Computed values

- LaGe5 (Immm): DFT-r2SCAN (remark: without LO-TO splitting) top zone-centre optical mode 221 cm^-1
- Ba3GaO (Pm-3m): DFT-PBEsol ν (Hill average) 0.293, speed of sound (longitudinal, polycrystalline) 3.350 km s⁻¹, transverse sound velocity vt of the polycrystalline aggregate 1.812 km s⁻¹, Debye temperature (elastic) 192.5 K
- Nb2Pb (I4/mmm): DFT-PBEsol atomic volume 19.4 Å³/atom
- MgGe4Se5 (C2/m): SevenNet-l3i5 (machine-learned potential) (remark: without LO-TO splitting) top zone-centre optical mode 188 cm^-1
- Sn4Ge7Si (P3m1), -3% biaxial strain parallel to (0001), zero out-of-plane strain: DFT-r2SCAN frequency of the lowest Γ-point optical mode (negative values denote imaginary frequencies) 25.45 cm^-1
- LaCuZnAl2 (I-4m2): DFT-r2SCAN calculated VBM–CBM gap 0.00 eV
- Ga3AlPN3 (Pm), +0.8% uniaxial strain along [100]: DFT-PBEsol (remark: without LO-TO splitting) top zone-centre optical mode 617 cm^-1
- ZrTiZn4 (F-43m), (001) plane strained biaxially by +1.5%: PBEsol+DMFT largest paramagnetic-state d-shell local moment at long times 1.141 Bohr magnetons, largest equal-time local magnetic moment of any d shell 1.980 Bohr magnetons, mass enhancement m*/m 1.689
- Ag2Ru5 (I4/mmm): DFT-r2SCAN atomic volume 14.6 Å³/atom
- CaMg2Se3 (P-3m1): DFT-r2SCAN atomic volume 22.3 Å³/atom
- Cd3Hg3S2Se4 (P-3m1), at the lattice parameters of Cd3Sn3S2Se4: DFT-PBEsol DOS within ~0.4 eV of EF 0.384 states/eV per atom
- Cs2SeI4 (I4/mmm): DFT-PBEsol shear modulus (VRH average) 4.65 GPa, E_VRH 11.63 GPa, elastic modulus C11 12.83 GPa, elastic modulus C12 4.17 GPa, elastic modulus C13 5.62 GPa